Simulation summary

[r2SCAN+rVV10] BaSrPb4As4 [P2/m]: avg. NN distance at the Pb site (3 neighbors) = 2.873 Å
[DFT-r2SCAN] Pb2HfGeN4 [Cm]: avg. NN distance at the Pb site (3 neighbors) = 2.398 Å